Q: What does HSE12s give for LaPt3Al2 [P6/mmm]?
A: The calculated electronic band gap is 0.00 eV.

Task: estimate the GLLB-SC result for BiSCl [P3m1].
Answer: calculated electronic band gap 3.11 eV
As measured, BiSCl (SbSI type, Pnma) has a band gap of 1.89 eV.

Q: What does PBE0 give for Zn₂SCl₂ [P3̄m1]?
A: The calculated electronic band gap is 3.24 eV.

Task: estimate the GGA-PBEsol result for SrAu2Sn [R-3m].
Answer: calculated electronic band gap 0.00 eV

Q: What does HSE give for Ti6Ga2N [I4/mmm]?
A: The calculated electronic band gap is 0.00 eV.

Task: estimate the HSE12s result for GaGe₅ [P6̄m2].
Answer: calculated electronic band gap 0.00 eV

Task: estimate the HSE06+D3(BJ) result for Sn₃TiSe₈ [P2/m] (+2.4% uniaxial deformation along [100]).
Answer: calculated electronic band gap 0.00 eV

Q: What does DD-RSH-CAM give for ordered Sc₀.₅In₀.₂₅Al₀.₂₅N [P3m1]?
A: The calculated electronic band gap is 2.99 eV.